Computed values

According to ωB97M-V//r2SCAN+rVV10, Hf(OtBu)4 adsorbed on hydroxylated α-Al2O3(0001), with 15.3 bridging OH per nm² (coverage 0.73 per nm², intact) (remark: not checked against measurements) has an adsorption energy, defined as E(adsorbate/surface) − E(surface) − E(free adsorbate) of -1.22 eV.
At the rev-vdW-DF2 level, RuO3 adsorbed on Ru(10-11) (remark: this method missed its lab check) shows an energy of adsorption (negative = exothermic) of -5.67 eV and a formation energy E_f with respect to solid ruthenium and gaseous H2O and H2 of 0.38 eV.
At the ωB97M-V//r2SCAN+rVV10 level, MeOH adsorbed on α-quartz SiO2(0001) with 9.7 geminal silanols per nm² (coverage 0.70 per nm², intact) (remark: the same calculation in r2SCAN+rVV10 missed its lab check) shows an adsorption energy, defined as E(adsorbate/surface) − E(surface) − E(free adsorbate) of -0.55 eV.
At the HSE06-D3//r2SCAN+rVV10 level, H2O2 adsorbed on bare monoclinic HfO2(-111) (coverage 0.76 per nm², intact) (remark: at best metastable, as a reacted form is lower in r2SCAN+rVV10) shows an adsorption energy, defined as E(adsorbate/surface) − E(surface) − E(free adsorbate) of -1.46 eV.
At the r2SCAN+rVV10 level, AlMe2Cl adsorbed on hydroxylated rutile SnO2(110), with 4.7 terminal OH and 4.7 bridging OH per nm² (coverage 0.78 per nm², intact) (remark: not checked against measurements; depends on the slab's thickness; counts from the monomer, though the vapour can be largely dimers; at best metastable, as a reacted form is lower in r2SCAN+rVV10; a bond of the surface opens) shows an adsorption energy, defined as E(adsorbate/surface) − E(surface) − E(free adsorbate) of -1.87 eV.
At the rev-vdW-DF2//r2SCAN+rVV10 level, adsorbed XeF2 on rutile TiO2(110) after chlorination to 2.6 terminal plus 2.6 bridging Cl per nm² (coverage 0.87 per nm², intact) (remark: not checked against measurements; depends on the slab's thickness; at best metastable, as a reacted form is lower in r2SCAN+rVV10) shows an adsorption energy, defined as E(adsorbate/surface) − E(surface) − E(free adsorbate) of -0.87 eV.
At the rev-vdW-DF2 level, acetylacetone (enol) adsorbed on W(110), with half a layer of O in threefold hollows (2×1) (coverage 0.88 per nm², intact) (remark: not checked against measurements) shows an adsorption energy, defined as E(adsorbate/surface) − E(surface) − E(free adsorbate) of -0.86 eV.
According to HSE06-D3//r2SCAN+rVV10, Hf(NEtMe)4 adsorbed on fluorinated monoclinic ZrO2(-111), with 18.0 F per nm² (coverage 0.75 per nm², intact) (remark: not checked against measurements; partly dissociated, with a bond stretched by over 18%; the surface is metastable, as it has a lower form; a bond of the surface opens) has an adsorption energy, defined as E(adsorbate/surface) − E(surface) − E(free adsorbate) of -1.71 eV.
At the rev-vdW-DF2 level, Al(CH3)3 adsorbed on Al/Ni-terminated NiAl(110) precovered with 0.6 iPr-amd per nm² (1.64 nm² cell, iPr-amd: N,N'-diisopropylacetamidinate) (remark: this method missed its lab check on clean surfaces) shows an energy of adsorption (negative = exothermic) of -0.97 eV.
At the r2SCAN+rVV10//rev-vdW-DF2 level, SiCl3N(CH3)2* on TiSi2(131) (C54 phase, Si/Ti termination, cell with a < b < c) (remark: the same calculation in rev-vdW-DF2 missed its lab check) shows an energy of adsorption (negative = exothermic) of -1.27 eV and a ΔE_f (references: CH4(g), NH3(g), SiH4(g), HCl(g), H2(g)) of -2.28 eV.
According to RPBE-D3//r2SCAN+rVV10, MoO2Cl2 adsorbed on 4H-SiC(0001), with one OH on each top Si atom (coverage 1.02 per nm², intact) (remark: not checked against measurements; an idealized termination) has an adsorption energy, defined as E(adsorbate/surface) − E(surface) − E(free adsorbate) of -0.39 eV.
At the r2SCAN+rVV10 level, the SF6/amorphous InGaZnO4 adsorption system with a bare substrate (coverage 0.86 per nm², intact) (remark: not checked against measurements; one small patch, and a learned potential made the glass) shows an adsorption energy, defined as E(adsorbate/surface) − E(surface) − E(free adsorbate) of -0.49 eV.
According to r2SCAN+rVV10, Hf(OMe)4 adsorbed on Si(100)-(2×1), with one Cl on each dimer atom (coverage 0.85 per nm², intact) (remark: not checked against measurements; counts from the monomer, though the vapour can be largely dimers; at best metastable, as a reacted form is lower in r2SCAN+rVV10) has an adsorption energy, defined as E(adsorbate/surface) − E(surface) − E(free adsorbate) of -0.48 eV.
According to r2SCAN+rVV10//rev-vdW-DF2, CH3CH(CH3)CH3 on the N/Ti-terminated (100) surface of TiN (remark: the same calculation in rev-vdW-DF2 missed its lab check) has an energy of adsorption (negative = exothermic) of -0.49 eV and a formation energy relative to CH4(g) and H2(g) of 1.66 eV.
At the vdW-DF2 level, AlMe2(OiPr) adsorbed on Ir(111), with a quarter layer of O in fcc hollows (2×2) (coverage 0.98 per nm², intact) (remark: not checked against measurements; counts from the monomer, though the vapour can be largely dimers; at best metastable, as a reacted form is lower in r2SCAN+rVV10) shows an adsorption energy, defined as E(adsorbate/surface) − E(surface) − E(free adsorbate) of -1.65 eV.
According to rev-vdW-DF2//r2SCAN+rVV10, N2O on the 2×1 reconstructed Ge(100) surface terminated by one H per dimer atom (coverage 0.78 per nm², intact) (remark: not checked against measurements) has an adsorption energy, defined as E(adsorbate/surface) − E(surface) − E(free adsorbate) of -0.15 eV.
At the rev-vdW-DF2 level, HI/Cu(111) (remark: this method missed its lab check) shows an energy of adsorption (negative = exothermic) of -0.33 eV.
At the RPA@PBEsol//r2SCAN+rVV10 level, SiCl4/In0.5Ga0.5As(110), clean surface (coverage 0.69 per nm², intact) (remark: not checked against measurements; the alloy is an ordered stand-in; at best metastable, as a reacted form is lower in r2SCAN+rVV10) shows an adsorption energy, defined as E(adsorbate/surface) − E(surface) − E(free adsorbate) of -0.39 eV.
At the RPA@PBEsol//r2SCAN+rVV10 level, CF2 adsorbed on bare cubic TaN(100), distorted (coverage 0.65 per nm², intact) (remark: not checked against measurements; the thin slab distorts; the surface is metastable, as it has a lower form; at best metastable, as a reacted form is lower in r2SCAN+rVV10) shows an adsorption energy, defined as E(adsorbate/surface) − E(surface) − E(free adsorbate) of -1.90 eV.
According to rev-vdW-DF2//r2SCAN+rVV10, GaEt3 adsorbed on AlN(0001), with NH2 on three in four of the top Al atoms and NH3 on the rest (coverage 1.00 per nm², intact) (remark: not checked against measurements; the slab has an unscreened polarization field) has an adsorption energy, defined as E(adsorbate/surface) − E(surface) − E(free adsorbate) of -0.74 eV.
At the HSE06-D3//r2SCAN+rVV10 level, H2O/GaP(110), clean surface (coverage 0.80 per nm², intact) (remark: the same calculation in r2SCAN+rVV10 missed its lab check) shows an adsorption energy, defined as E(adsorbate/surface) − E(surface) − E(free adsorbate) of -1.04 eV.
According to r2SCAN+rVV10, MeOH adsorbed on bare RuAl(110) (coverage 1.00 per nm², intact) (remark: this method missed its lab check) has an adsorption energy, defined as E(adsorbate/surface) − E(surface) − E(free adsorbate) of -0.82 eV.
At the ωB97M-V//r2SCAN+rVV10 level, EtOH adsorbed on bare bixbyite Y2O3(111) (coverage 0.52 per nm², intact) (remark: at best metastable, as a reacted form is lower in r2SCAN+rVV10) shows an adsorption energy, defined as E(adsorbate/surface) − E(surface) − E(free adsorbate) of -1.31 eV.
At the rev-vdW-DF2 level, HCN adsorbed on Si-terminated tetragonal MoSi2(112) (remark: this method missed its lab check; the surface itself rearranges) shows an energy of adsorption (negative = exothermic) of -1.66 eV and a formation energy relative to CH4(g), NH3(g) and H2(g) of 1.55 eV.
At the RPA@PBEsol//r2SCAN+rVV10 level, HCl(ads) on surface-fluorinated wurtzite-structure ZnO(10-10) with 11.9 F per 100 Å² (coverage 0.75 per nm², intact) (remark: not checked against measurements; the surface is metastable, as it has a lower form; at best metastable, as a reacted form is lower in r2SCAN+rVV10) shows an adsorption energy, defined as E(adsorbate/surface) − E(surface) − E(free adsorbate) of -0.20 eV.
At the ωB97M-V//r2SCAN+rVV10 level, 1,3-dimethylimidazol-2-ylidene adsorbed on β-Si3N4(0001) with 6.0 F and 6.0 NH per nm² (coverage 0.67 per nm², intact) (remark: not checked against measurements) shows an adsorption energy, defined as E(adsorbate/surface) − E(surface) − E(free adsorbate) of -0.63 eV.
According to rev-vdW-DF2//r2SCAN+rVV10, Zr(NEtMe)4 adsorbed on hydroxylated hexagonal La2O3(0001), with 10.0 OH per nm² (coverage 0.83 per nm², intact) (remark: not checked against measurements; one of several forms of this termination; the surface is metastable, as it has a lower form; a bond of the surface opens) has an adsorption energy, defined as E(adsorbate/surface) − E(surface) − E(free adsorbate) of -1.50 eV.
According to optB88-vdW//rev-vdW-DF2, Al(CH3)Cl2 on the Al/Rh-terminated (110) surface of RhAl (remark: the same calculation in rev-vdW-DF2 missed its lab check; some starts fell apart, so it may be short-lived) has an energy of adsorption (negative = exothermic) of -1.80 eV and an energy of formation from Al(s), CH4(g), HCl(g) and H2(g) of -3.58 eV.
According to rev-vdW-DF2, ethanethiol inhibitor adsorbed on uncovered Ni(111) (coverage 1.20 per nm², intact) (remark: the same calculation in r2SCAN+rVV10 missed its lab check; at best metastable, as a reacted form is lower in r2SCAN+rVV10) has an adsorption energy, defined as E(adsorbate/surface) − E(surface) − E(free adsorbate) of -1.31 eV.
According to RPBE//rev-vdW-DF2, CH4/Pt(111) (remark: the same calculation in rev-vdW-DF2 missed its lab check) has an energy of adsorption (negative = exothermic) of 0.11 eV.
At the rev-vdW-DF2 level, CuCl adsorbed on the Cl-precovered Al-terminated θ-CuAl2(001) surface (5.5 Cl atoms/nm²) (1.46 nm² cell) (remark: this method missed its lab check on clean surfaces; the layer rearranges into a higher form than its reference, and a lower one may exist) shows an energy of adsorption (negative = exothermic) of -2.66 eV.
According to r2SCAN+rVV10, ethanethiol inhibitor adsorbed on uncovered Mo(110) (coverage 0.89 per nm², intact) (remark: this method missed its lab check; at best metastable, as a reacted form is lower in r2SCAN+rVV10) has an adsorption energy, defined as E(adsorbate/surface) − E(surface) − E(free adsorbate) of -1.92 eV.